Calculated properties

1. tetragonal Ga2SiSe (space group I-42d, no. 122): HSE06 calculated band gap 1.8 eV
2. Y6FeBi2 (space group P-62m), (21-30) surface: r²SCAN surface energy 0.9 J/m²
3. orthorhombic Pb2Rb2Te3 (space group Pnma, no. 62): r2SCAN+rVV10 mean surface energy of the equilibrium shape 0.28 J/m², flatness of the equilibrium shape 1.101, elongation of the equilibrium shape 1.09, sphericity of the equilibrium shape 0.92, formation energy of a 5 nm particle -0.694 eV per atom
4. rhombohedral AlGaAsP (space group R3m, no. 160): DD-RSH-CAM with spin-orbit coupling calculated excess of the least direct gap over the band gap by DD-RSH-CAM 0.03 eV
5. tetragonal Sn8InFe7Cu16Se32 (space group I-42m, no. 121): r²SCAN volume 23 Å³ per atom
6. GdCoIn5 (space group P4/mmm): r²SCAN volume 22 Å³ per atom
7. Ag2GeTeS2 (space group Imm2): r²SCAN shear modulus 14 GPa, Young's modulus 38 GPa
8. La31Ti (space group Pm-3m): r²SCAN magnetic moment 0.0 μB per atom
9. orthorhombic RbGe3As3 (space group Pnma, no. 62): r²SCAN static permittivity that screens a point charge 11.2
10. tetragonal Ga2Cu4Ca (space group I4/mmm, no. 139): r²SCAN density 6.95 g/cm³, energy above competing phases 78 meV/atom, cohesive energy 3.51 eV/atom, states at Fermi level 0.30 per eV per atom
11. CaGaP (space group Pnma): HSE06 calculated band gap 0.0 eV
12. Cs2Te3 (space group Cmc21): r²SCAN formation energy -0.9 eV per atom
13. monoclinic GaInTe3 (space group Cc, no. 9): r²SCAN density 5.43 g/cm³, energy above competing phases 3 meV/atom, cohesive energy 2.83 eV/atom
14. AlI3Cl6 (space group C2/c): HSE06 calculated least direct gap 2.65 eV
15. cubic VMn2Ge (space group Fm-3m, no. 225): r²SCAN formation energy -0.2 eV per atom
16. Ni7B3 (space group P63mc), interstitial Zn: r²SCAN (remark: with one B atom pushed out of its site) voltage for one added Zn atom -1.10 V, volume that one added Zn atom takes up 16.2 Å³